Calculated properties

| Crystal | System | Theory | Remark | Result |
|---|---|---|---|---|
| single-silanol-terminated (101) surface of α-cristobalite SiO2 with a hydroxyl density of 4.9 nm⁻² | etch step (*O)SiF(CH3)2 + H2O(g) → *OH + SiF(CH3)2(OH)(g) (H2O breaking the last Si-O back bond), simulation box with 1.63 nm² in-plane area | transition-state theory on HSE06-D3(BJ)//r2SCAN+rVV10 with a CCSD(T) cluster correction | r2SCAN+rVV10 missed its lab check on barriers | log10 of the rate of crossing the barrier in s⁻¹ (from the gas at 1 Torr, per free site, 25 °C) -16.9; log10 of the rate of crossing the barrier in s⁻¹ (from the gas at 1 Torr, per free site, 250 °C) -8.9; log10 of the rate of crossing the barrier in s⁻¹ (from the gas at 1 Torr, per free site, 600 °C) -4.6; log10 of the rate constant of crossing the barrier in s⁻¹ (from the adsorbed state, 25 °C) -16.2; log10 of the rate constant of crossing the barrier in s⁻¹ (from the adsorbed state, 250 °C) -4.1; log10 of the rate constant of crossing the barrier in s⁻¹ (from the adsorbed state, 600 °C) 2.3 |
| Ge(111) surface with H termination | reaction SnCl2(g) + H* → SnHCl2* (insertion in a surface bond) at a surface Ge atom, slab model with a 1.25 nm² lateral cell | transition-state theory on HSE06-D3(BJ)//r2SCAN+rVV10 with a ωB97M-V cluster correction | not checked against measurements | log10 of the rate of crossing the barrier in s⁻¹ (from the gas at 1 Torr, per free site, 300 °C) -6.7; log10 of the rate of crossing the barrier in s⁻¹ (from the gas at 1 Torr, per free site, 400 °C) -5.5; log10 of the rate of crossing the barrier in s⁻¹ (from the gas at 1 Torr, per free site, 500 °C) -4.5; log10 of the rate constant of crossing the barrier in s⁻¹ (from the adsorbed state, 300 °C) -0.1; log10 of the rate constant of crossing the barrier in s⁻¹ (from the adsorbed state, 400 °C) 1.7; log10 of the rate constant of crossing the barrier in s⁻¹ (from the adsorbed state, 500 °C) 3.1 |